DFT results

According to DFT-PBEsol, diffusion of the interstitial C along the Σ5 (310)[001] symmetric tilt grain boundary in θ-CuAl2 (remark: not checked against measurements; some host atoms leave their sites in the lowest form) has a ΔE<sub>seg</sub> (reference: same defect in bulk CuAl<sub>2</sub>, negative = segregation favored) of -0.28 eV.